compound  symmetry  case  method  remark  result
Sr8Sb5S  I-4, tetragonal  -  r²SCAN+rVV10  -  shear modulus G 17.9 GPa; Young's modulus (Y) 46.0 GPa; transverse contraction ratio 0.28; ρ 4.69 g/cm3; hydrostatic bulk modulus 35.2 GPa; A^U 0.91
CaSn2O5  P-1, triclinic  -  DFT-r2SCAN  -  electron effective mass me* (13° off the b-axis) 0.32 m_0; mn* at 14° to the bc-plane normal 0.34 m_0; me* at 8° from the ab-plane normal 0.37 m_0
RbMoO2(AsO4)  Fddd  -  r²SCAN + SOC  -  spin-orbit-induced spin splitting in the valence band 0.00 meV; coefficient α of the SOC-induced valence-band spin splitting 0.00 eV Å; CB spin splitting 0.00 meV; coefficient α of the linear-in-k spin splitting in the conduction band 0.00 eV Å
Cu3Al  P63/mmc  -  DFT-r2SCAN  metallic, and in good metals electrons carry most of the heat  electronic thermal conductivity κe at 300 K estimated using the Wiedemann-Franz law 170 W m-1 K-1; bulk/shear modulus ratio 2.77; longitudinal sound velocity vL 5.48 km s⁻¹; shear wave velocity 2.71 km s⁻¹; average sound velocity 3.04 km s⁻¹; θ_Debye 394 K; κ_min 1.2 W m-1 K-1
C6H10N4O6  C2/c  -  DFT-HSE06  -  calculated band gap Eg 5.1 eV
Fe2IrZn  P4/mmm, tetragonal  -  DFT-r2SCAN  -  ratio of absorption cross-section to particle volume for a small sphere suspended in water at wavelengths of 400 to 700 nm 14 μm²/μm³; ratio of absorption cross-section to particle volume for a small sphere suspended in water at wavelengths of 700 to 1350 nm 3.8 μm²/μm³
Na2CaUO4  P2/m, monoclinic  -  r²SCAN+U  -  U magnetic moment 1.62 Bohr magnetons
Nb14WRh  Cmmm, orthorhombic  -  DFT-r2SCAN  -  interband contribution to ε2 at 0.5 eV 110; interband contribution to ε2 at 0.75 eV 51; interband contribution to ε2 at 1 eV 43; interband contribution to ε2 at 1.25 eV 35; interband contribution to ε2 at 1.5 eV 29; interband contribution to ε2 at 2 eV 25
Zr5PdBi3  P63/mcm  -  DFT-r2SCAN  -  reflectance at 450 nm 45 %; reflectance at 550 nm 47 %; reflectance at 633 nm 50 %; reflectance at 650 nm 51 %
RbScSiO4  P21/m, monoclinic  -  DFT-r2SCAN  -  mean Bader charge on rubidium atoms 0.88 e; mean Bader charge on scandium atoms 2.11 e; mean Bader charge on silicon atoms 3.29 e; mean Bader charge on oxygen atoms -1.57 e
La5AuSn2  Pbam, orthorhombic  -  DFT-r2SCAN  -  real permittivity ε′ at 633 nm -1.1; ε″(633 nm) 16
RbKAgH3  P21/m, monoclinic  -  DFT-r2SCAN  -  EFG Vzz (Rb) -1.25 ×10²¹ V/m²; ηQ(Rb) 0.70; Rb quadrupolar coupling constant CQ (absolute value) 4.05 MHz; highest zero-field quadrupole resonance frequency of the Rb nuclei 2.18 MHz; EFG Vzz (K) 0.81 ×10²¹ V/m²; ηQ(K) 0.35
CuSnF6  C2/c, monoclinic  -  r²SCAN+U  -  energy above the ground-state hull 7 meV atom⁻¹; ρ 4.82 g/cm3; spin-orbit-corrected formation energy per atom -2.400 eV/atom
TlFeBr2F  P4/mmm, tetragonal  -  r²SCAN+U shifted to the HSE06 gap  -  refractive index n (λ → ∞) 2.15; high-frequency relative permittivity 4.60; RI at 589 nm 2.24; zero-frequency electronic birefringence Δn(0) 0.095; birefringence (λ = 589 nm) 0.104; energy at which direct absorption first reaches 1 per micrometre 3.31 eV
Sr2SnO4 (strontium orthostannate)  Cmce, orthorhombic  recoil-free γ-ray resonance absorption by tin-119  DFT-r2SCAN  -  chemical isomer shift of tin relative to SnO2 or CaSnO3 0.11 mm/s; Sn quadrupole splitting 0.61 mm/s; EFG Vzz (Sn) -7.30 ×10²¹ V/m²; ηQ(Sn) 0.21
NiGa2S4 (nickel gallium sulfide)  C2, monoclinic  -  DFT-r2SCAN  -  shear modulus G 27.9 GPa; Young's modulus (Y) 70.9 GPa; transverse contraction ratio 0.27; ρ 3.78 g/cm3; hydrostatic bulk modulus 51.3 GPa; A^U 1.2
ScZrRuRh  F-43m, cubic  -  DFT-r2SCAN  -  mean Bader charge on scandium atoms 1.56 e; mean Bader charge on zirconium atoms 1.58 e; mean Bader charge on ruthenium atoms -1.54 e; mean Bader charge on rhodium atoms -1.59 e
LaCo2Ga2  I4/mmm  -  DFT-r2SCAN  -  EFG Vzz (La) -11.4 ×10²¹ V/m²; ηQ(La) 0.00; La quadrupolar coupling constant CQ (absolute value) 57.0 MHz; highest zero-field quadrupole resonance frequency of the La nuclei 12.2 MHz; EFG Vzz (Co) 0.75 ×10²¹ V/m²; ηQ(Co) 0.00
Hf4GaC2S  P-6m2, hexagonal  -  DFT-r2SCAN  -  real permittivity ε′ at 633 nm 1.1; ε″(633 nm) 17
La5Mg8Ge8  C2/m, monoclinic  -  DFT-r2SCAN  -  number of electrons in occupied 5d states per La atom 2.2; normalized first moment of the occupied La 5d projected density of states about EF -2.71 eV; number of electrons in occupied 4f states per La atom 0.2; normalized first moment of the occupied La 4f projected density of states about EF -1.80 eV; number of electrons in occupied 4s states per Ge atom 1.5; normalized first moment of the occupied Ge 4s projected density of states about EF -8.71 eV
Gd3Ru2Ge3  Cmcm  -  DFT-r2SCAN  -  Fermi-level DOS projected onto Gd 5d orbitals (per eV per Gd atom) 0.45; Fermi-level DOS projected onto Gd 4f orbitals (per eV per Gd atom) 0.028; Fermi-level DOS projected onto Ru 4d orbitals (per eV per Ru atom) 0.58; Fermi-level DOS projected onto Ge 4s orbitals (per eV per Ge atom) 0.022; Fermi-level DOS projected onto Ge 4p orbitals (per eV per Ge atom) 0.20
Al2CrS4  Fd-3m, cubic  -  DFT-r2SCAN  -  reflectance at 450 nm 20 %; reflectance at 550 nm 19 %; reflectance at 633 nm 15 %; reflectance at 650 nm 14 %
Ca5Mg3  I4/mcm, tetragonal  -  DFT-r2SCAN  -  mean Bader atomic volume of calcium 21.0 Å^3; mean Bader atomic volume of magnesium 59.5 Å^3
Ta2WRh  P4/mmm, tetragonal  -  DFT-r2SCAN  -  minimum tantalum–rhodium bond distance d_min 2.77 Å; minimum tantalum–tungsten bond distance d_min 2.77 Å